Computed values

* a-InGaZnO4 (cooling rate 270 K/ps), O atom (bonded to 2 Ga and 1 Zn; 3.24 Å from the defect) at an O vacancy holding one H (charge -1; as H on metal; the missing O was bonded to 2 In and 1 Ga; nearest metals Zn at 1.7 Å, In at 2.0 Å, In at 2.5 Å, Zn at 3.0 Å and Ga at 3.5 Å): LAK on r²SCAN geometries (remark: such values missed their lab check; a learned potential made the glass; it may ionize in a larger cell; metals trap two of the electrons, and in HSE06 such forms are almost never as stable as charge +1) ¹⁷O NMR quadrupolar coupling parameter C_Q 5.06 MHz
* the gas-phase dissociative ionization e⁻ + RhF(CO)2 → Rh(CO)2⁺ + F + 2 e⁻: ωB97M-V//ωB97X-D3(BJ) (remark: not checked against measurements; a ground state's spin is unsure) thermochemical threshold at 0 K 12.04 eV
* single-layer MoS2 stacked on polar single-layer CuGaP2Se6, 2×2 top layer, 1×1 polar bottom layer strained to fit, its intrinsic dipole pointing to MoS2 above its Cu side: rev-vdW-DF2 (remark: not checked against measurements) conduction band offset of MoS2 relative to the polar layer 0.337 eV, E_CBM(MoS2) − E_vac(below the polar layer) -4.575 eV
* GaN(0001) surface precovered with 3/4 ML OH and 1/4 ML H2O atop Ga, with 3.8 HCl per nm² then adsorbed, 1.05 nm² supercell: HSE06//r²SCAN+rVV10 (remark: a rebuilt layer, which a real surface needn't reach; the polar slab has an unscreened field; the starting surface has a lower form) E_VBM − E_vac for the upper half of the slab -8.53 eV, LUMO energy of the top half of the slab with respect to the vacuum level -4.44 eV
* *NH3 + *I → *NH2 + *HI on Ru(0001): harmonic transition-state theory on rev-vdW-DF2 (remark: this method missed its lab check on barriers; only an estimate, as no saddle converged) base-10 logarithm of the per-site forward rate constant in s⁻¹ at 200 °C and unit coverages -9.4, base-10 logarithm of the per-site forward rate constant in s⁻¹ at 300 °C and unit coverages -5.7, base-10 logarithm of the per-site forward rate constant in s⁻¹ at 400 °C and unit coverages -3.1, log10 of the site-normalized backward rate constant in s⁻¹ at unit coverages, 300 °C 12.5
* gas-phase dissociation Fe(CO)3(SMe2)⁻ → Fe(CO)2(SMe2)⁻ + CO: ωB97M-V//ωB97X-D3(BJ) (remark: not checked against measurements; spin-contaminated) dissociation energy at 0 K 1.82 eV
* pristine Mo(110) surface, reaction C5H5* → C5H4* + H* (ligand's decomposition on a metal; following CpH → C5H5* + H), 1.12 nm² supercell: rev-vdW-DF2//r²SCAN+rVV10 (remark: not checked against measurements) ΔrE 0.01 eV, reaction energy for forming the product at the most favorable site found -0.27 eV
* gaseous niobium pentachloride (NbCl5), Cl atom (bonded to Nb; Cl-Nb 2.32 Å; one of 2 alike), isolated molecule: HSE06 ΔSCF on r²SCAN+rVV10 geometries (remark: its lab check passed, but lacked some of these elements) Cl 2p3/2 binding energy (referenced to the vacuum level, calibrated to one measured line) 205.47 eV, Cl 2p3/2 XPS chemical shift referenced to the Cl atom bonded to H in the free HCl molecule -1.92 eV
* gas-phase ion-pair process e⁻ + RhH(PF3)3 → RhH(PF3)2⁺ + PF3⁻ + e⁻: B2GP-PLYP-D3(BJ)//ωB97X-D3(BJ) (remark: not checked against measurements) thermochemical threshold at 0 K 10.40 eV
* (101) surface of α-cristobalite SiO2 with a single-silanol density of 4.9 nm⁻², Al atom (in C2H7AlN; bonded to N and C, and to 2 O of the surface) of the adsorbed product of the step O-AlEt2* + NH3 → O-AlEt(NH2)* + C2H6 (earlier: AlEt3 monomer binds at O-H and loses Et as C2H6), coverage 0.61 × 10¹⁴ cm⁻²: r²SCAN ΔSCF on r²SCAN+rVV10 geometries (remark: its lab check passed, but had no case like this; its calibration, in a metal, may not carry over; the product may have lower forms) Al 2p3/2 binding energy (referenced to the vacuum level of the adsorbate-free surface, calibrated to one measured line) 79.34 eV
* gaseous ZnCl2(thf), name: dichloro(tetrahydrofuran)zinc: ωB97X-D3(BJ) r(Zn-Cl) (center to ligand) 2.137 Å, r(Zn-O) 2.075 Å, Cl–Zn–Cl interatomic angle 149 °, ∠Cl–Zn–O 105 °
* ZrCl4 on Si(100)-(2×1) bearing an OH–H pair on every dimer in the same-side (non-alternating) arrangement along the row, intact molecule, surface coverage 0.85 nm^-2: HSE06-D3//r²SCAN+rVV10 (remark: not checked against measurements) binding energy to the surface (negative if bound) -1.38 eV
* gaseous Ru(C2H4), name: (ethylene)ruthenium: CCSD(T)//ωB97X-D3(BJ) (remark: not checked against measurements) ionisation energy (vertical) 6.90 eV, AIE 6.81 eV, VEA 0.55 eV, adiabatic electron affinity 0.57 eV, anion vertical detachment energy 0.55 eV
* isolated slab with 8 metal-atom layers built from bulk ferroelectric Pca21 ZrO2 in the (011) orientation, polar axis [001], (1×2) surface cell of 76 Å² with 1 × (OH⁻ adsorbed on the P+ surface, H⁺ on the P− surface): PBEsol on r²SCAN+rVV10 geometries (remark: not checked against measurements; includes the effect of the field from its faces' net charge; rough, as the bare film leaves this phase) ΔE per surface charge pair added by H2O uptake, vs. the bare slab (negative if favorable) 0.666 eV
* a-In–Ga–Zn–O with cation ratio In:Ga:Zn = 2:1:1, Ga atom (neighbours O at 1.84, 1.86, 1.87 and 1.89 Å; nearest metal In at 3.06 Å; 2.47 Å from the defect) at interstitial H (charge 0; as H on metal; nearest metals In at 1.9 Å, Ga at 2.5 Å, In at 3.0 Å, Zn at 3.2 Å and In at 3.3 Å): LAK on r²SCAN geometries (remark: a learned potential made the glass; the structure isn't a minimum in HSE06; the isotropic part lacks core polarization; this form is never the stable one in HSE06) isotropic hyperfine parameter for ⁶⁹Ga -29.4 MHz, smallest-magnitude ⁶⁹Ga A-tensor principal value -28.6 MHz, principal ⁶⁹Ga HFCC (middle in magnitude) -29.2 MHz, ⁶⁹Ga hyperfine principal value (largest in magnitude) -30.3 MHz
* gas-phase dissociative ionization e⁻ + InMe(O2CH) → In(O2CH)⁺ + CH3 + 2 e⁻: r²SCAN-D4//ωB97X-D3(BJ) (remark: not checked against measurements) thermochemical threshold at 0 K 9.63 eV
* gaseous PF2Cl, name: chlorodifluorophosphine: ωB97M-V//ωB97X-D3(BJ) (remark: not checked against measurements) AIE 10.69 eV, adiabatic electron affinity 0.57 eV, anion vertical detachment energy 3.31 eV
* Al(C2H5)2Cl adsorbed on the Al/Ir-terminated IrAl(110) surface: optB88-vdW//rev-vdW-DF2 (remark: the same calculation in rev-vdW-DF2 missed its lab check on binding energies) ΔG of adsorption at 200 °C and a pressure of 10 Pa, harmonic adsorbate model -0.59 eV, ΔG of adsorption at 300 °C and a pressure of 10 Pa, harmonic adsorbate model -0.29 eV, ΔG of adsorption at 400 °C and a pressure of 10 Pa, harmonic adsorbate model 0.01 eV
* α-Al2O3 [R-3c], Cd on Al's site, charge -1: HSE06 d(Cd–O) for the 3 closest O atoms 2.05 Å, stretching force constant between cadmium and each of its 3 nearest oxygen atoms 13.6 eV/Å², Cd–O distance (4th to 6th nearest O atoms) 2.32 Å, k_stretch(Cd–O) for the 4th–6th nearest O 3.4 eV/Å²
* the gas-phase dissociative ionization e⁻ + RuH(CO)2 → RuH(CO) + CO⁺ + 2 e⁻: PBE0-D3(BJ)//ωB97X-D3(BJ) (remark: not checked against measurements) thermochemical threshold at 0 K 15.76 eV
* gas-phase dissociative ionization e⁻ + SiCl2(thf) → SiCl(thf) + Cl⁺ + 2 e⁻, thf: tetrahydrofuran: B2GP-PLYP-D3(BJ)//ωB97X-D3(BJ) (remark: not checked against measurements) thermochemical threshold at 0 K 17.29 eV
* wurtzite ZnO doped with 25% Mg on the cation sites, zero pressure, one Zn36Mg12O48 SQS: r²SCAN+rVV10 (remark: not checked against measurements) a lattice parameter 3.235 Å, c-axis length 5.169 Å
* *WO2Cl2 + *B → *WO2Cl + *BCl on W(110): harmonic transition-state theory on rev-vdW-DF2 (remark: this method missed its lab check on barriers; a pose with a barely broken bond is lower) base-10 logarithm of the per-site forward rate constant in s⁻¹ at 200 °C and unit coverages 7.5, base-10 logarithm of the per-site forward rate constant in s⁻¹ at 300 °C and unit coverages 8.4, base-10 logarithm of the per-site forward rate constant in s⁻¹ at 400 °C and unit coverages 9.1
* gas-phase reaction CoCp(CO)(PF3) → CoCp(CO) + PF3: a collision-limit estimate on ωB97M-V//PBE0-D3(BJ) (remark: not checked against measurements; unsure, as CCSD(T) disagrees) log10(k∞,max/s⁻¹) at 200 °C 7.6, log10(k∞,max/s⁻¹) at 300 °C 9.7, log10(k∞,max/s⁻¹) at 400 °C 11.2